DFT results

dititanium carbide [P-3m1, #164] / r2SCAN / formation energy -0.70 eV per atom
TlPbVO$_{4}$ [Ama2, #40] / r2SCAN / magnetic moment 0.00 μB per atom
CsTcCl$_{3}$ [P6$_{3}$/mmc, #194] / r2SCAN+rVV10 / computed band gap 0.00 eV
zirconium(IV) nitride [P6$_{3}$/m, #176] / PBE / magnetic moment 0.00 μB per atom